DFT results

Compound, Space group, System, Theory, Remark, Surface energy γ relative to the bulk crystal and gas-phase H₂ [J/m2]
ordered Ge₀.₁₂₅Si₀.₈₇₅, Cmm2, "(010)-oriented surface, 4.7 Å film, hydrogen-capped", PET-OMat-S (machine-learned potential), -, 0.344
diamond cubic Si, Fd-3m, "(311)-oriented surface, 9.8 Å film, hydrogen-capped", rSCAN, doubtful: it includes the strain energy of another functional's geometry, 0.340
ordered Sn₀.₂₅Si₀.₂₅Ge₀.₅, P3m1, "(11-20)-oriented surface, 6.2 Å film, hydrogen-capped", MACE-MPA-0 (machine-learned potential), -, 0.264
Ge3Sn, P3m1, "(11-20) surface, 4.2 Å film, hydrogen-capped", DFT (PBEsol), -, 0.322
zinc-blende Si₀.₅Ge₀.₅, -, "(110)-oriented surface, 7.9 Å film, hydrogen-capped", WC, doubtful: it includes the strain energy of another functional's geometry, 0.250
ordered Sn₀.₅Ge₀.₂₅Si₀.₂₅, C2/m, "(110)-oriented surface, 6.1 Å film, hydrogen-capped", PET-OMAD-S (machine-learned potential), -, 0.481
β-SiC, -, "(110)-oriented surface, 9.2 Å film, hydrogen-capped", DFT (PBE), -, -0.111
SnSi₂Ge₃, Cm, "(010)-oriented surface, 4.0 Å film, hydrogen-capped", DFT (PBEsol), -, 0.288
diamond-cubic Ge, Fd-3m, "(001)-oriented surface, 10.1 Å film, hydrogen-capped", DFT-LDA, doubtful: it includes the strain energy of another functional's geometry, 0.370
GeSi2, C2/m, "(001) surface, 10.1 Å film, hydrogen-capped", DFT (PBE), -, 0.343
Sn2SiGe3, Cm, "(010) surface, 8.5 Å film, hydrogen-capped", DFT (PBE), -, 0.342
GeSi5, Imm2, "(010) surface, 17.4 Å film, hydrogen-capped", DFT-LDA, doubtful: it includes the strain energy of another functional's geometry, 0.117